First-principles data

Formula  Symmetry  Case  Theory  Intraband plasma frequency [eV]
CaMgIn4Sn2  P4/mmm  -  r2SCAN, from the optical spectrum  7.55
Cs2AgBr4  I4/mmm  -  r2SCAN, from the optical spectrum  1.63
HfTa15O35  Pm  -  r2SCAN, from the optical spectrum  1.50
Mg2AlSi3  P4/mmm  wavelength: 310, thickness: 10  r2SCAN, from the optical spectrum  10.03
TlPbTe2Cl2  P4mm  -  r2SCAN+rVV10, from the optical spectrum  5.32
BaSbTe3F  P4/nmm  -  r2SCAN+rVV10, from the optical spectrum  7.22
L1₁-ordered PtCu  -  -  r2SCAN+rVV10, from the optical spectrum  7.22
Y2SnC  P63/mmc  -  r2SCAN+rVV10, from the optical spectrum  4.36
Cr2B3  Cmcm  wavelength: 450, thickness: 10  PBEsol, from the optical spectrum  4.17
Hf2NCl2  P-3m1  -  r2SCAN+rVV10, from the optical spectrum  4.57
KBr2  I4/mmm  -  r2SCAN+rVV10, from the optical spectrum  3.96
TiBCl  P-3m1  -  r2SCAN+rVV10, from the optical spectrum  2.85